{"formula": "Na7Cu2Cl11", "sg": "No. 2", "xc": "DFT-r2SCAN", "E_f [eV/atom]": -1.64}
{"formula": "NaSiB5", "sg": "P4mm", "xc": "r2SCAN+rVV10", "E_f [eV/atom]": -0.04}
{"formula": "Li15Lu16AuO32", "sg": "No. 8", "xc": "DFT-HSE06", "E_f [eV/atom]": -2.96}
{"formula": "Nb2FeC", "sg": "No. 194", "xc": "DFT-PBE", "E_f [eV/atom]": -0.18}